Calculated properties

Crystal, Space group, Method, Result
HgP2, No. 33, r2SCAN meta-GGA, first moment of the normalized mercury partial phonon density of states 63 1/cm; first moment of the normalized phosphorus partial phonon density of states 301 1/cm
Gd2W3O12, C2/c, r2SCAN meta-GGA, first moment of the normalized gadolinium partial phonon density of states 131 1/cm; first moment of the normalized tungsten partial phonon density of states 196 1/cm; first moment of the normalized oxygen partial phonon density of states 465 1/cm
Sc2InIrO8, No. 65, r2SCAN meta-GGA, centroid of the phonon DOS 359 1/cm; Debye characteristic temperature from the first moment of the phonon spectrum 688 K; largest frequency gap in the phonon band structure 0 1/cm; vibrational zero-point energy 66.7 meV per atom; gravimetric heat capacity at constant volume (298 K) 0.436 kJ/(kg K)
B1 CrN, -, r2SCAN meta-GGA, first moment of the normalized chromium partial phonon density of states 279 1/cm; first moment of the normalized nitrogen partial phonon density of states 530 1/cm
ZrAl8C7, No. 166, r2SCAN meta-GGA, first moment of the normalized zirconium partial phonon density of states 184 1/cm; first moment of the normalized aluminum partial phonon density of states 366 1/cm; first moment of the normalized carbon partial phonon density of states 601 1/cm
parsonsite (Pb2UO2(PO4)2), -, r2SCAN meta-GGA, first moment of the normalized lead partial phonon density of states 74 1/cm; first moment of the normalized uranium partial phonon density of states 147 1/cm; first moment of the normalized phosphorus partial phonon density of states 630 1/cm; first moment of the normalized oxygen partial phonon density of states 465 1/cm
V2Si2O7, No. 2, r²SCAN+U, first moment of the normalized vanadium partial phonon density of states 287 1/cm; first moment of the normalized silicon partial phonon density of states 586 1/cm; first moment of the normalized oxygen partial phonon density of states 513 1/cm
Mn2FeCr3O8, No. 166, r²SCAN+U, first moment of the normalized manganese partial phonon density of states 211 1/cm; first moment of the normalized iron partial phonon density of states 246 1/cm; first moment of the normalized chromium partial phonon density of states 314 1/cm; first moment of the normalized oxygen partial phonon density of states 466 1/cm
InSiO3, No. 162, r2SCAN meta-GGA, first moment of the normalized indium partial phonon density of states 159 1/cm; first moment of the normalized silicon partial phonon density of states 515 1/cm; first moment of the normalized oxygen partial phonon density of states 546 1/cm
Na2AgSb, No. 63, r²SCAN+rVV10, first moment of the normalized sodium partial phonon density of states 133 1/cm; first moment of the normalized silver partial phonon density of states 90 1/cm; first moment of the normalized antimony partial phonon density of states 102 1/cm
Ba2OS, No. 31, r²SCAN+rVV10, first moment of the normalized barium partial phonon density of states 93 1/cm; first moment of the normalized oxygen partial phonon density of states 235 1/cm; first moment of the normalized sulfur partial phonon density of states 190 1/cm
AgCuIn2Se4, No. 82, r²SCAN+rVV10, first moment of the normalized silver partial phonon density of states 77 1/cm; first moment of the normalized copper partial phonon density of states 115 1/cm; first moment of the normalized indium partial phonon density of states 121 1/cm; first moment of the normalized selenium partial phonon density of states 152 1/cm
NiIrSbO6, No. 102, r²SCAN+U, first moment of the normalized nickel partial phonon density of states 245 1/cm; first moment of the normalized iridium partial phonon density of states 211 1/cm; first moment of the normalized antimony partial phonon density of states 227 1/cm; first moment of the normalized oxygen partial phonon density of states 489 1/cm
AgPtF6, No. 2, r2SCAN meta-GGA, first moment of the normalized silver partial phonon density of states 133 1/cm; first moment of the normalized platinum partial phonon density of states 191 1/cm; first moment of the normalized fluorine partial phonon density of states 318 1/cm
Y2Ag2SeS3, No. 8, r2SCAN meta-GGA, first moment of the normalized silver partial phonon density of states 73 1/cm; first moment of the normalized yttrium partial phonon density of states 134 1/cm; first moment of the normalized selenium partial phonon density of states 143 1/cm; first moment of the normalized sulfur partial phonon density of states 224 1/cm
Cr2F5, C2/c, r²SCAN+U, first moment of the normalized chromium partial phonon density of states 288 1/cm; first moment of the normalized fluorine partial phonon density of states 310 1/cm